First-principles data

K2Cu3As4O12 [C2/m] | r²SCAN | elastic constant (C11) 72.7 GPa | elastic constant (C12) 39.3 GPa | elastic constant (C13) 24.1 GPa | elastic constant (C22) 212 GPa | elastic constant (C23) 34.2 GPa | elastic constant (C33) 47.8 GPa
Pb₅CaTe₆ [C2/m] | r2SCAN+rVV10 | mean Bader basin volume (Ca) 15.2 Å³ | mean Bader basin volume (Pb) 27.5 Å³ | mean Bader basin volume (Te) 42.4 Å³
CuZrGe [P4/nmm] | r²SCAN | formation energy -0.64 eV per atom
BiSc₃Sb₂ [Immm] | r2SCAN+rVV10 | bulk modulus 70 GPa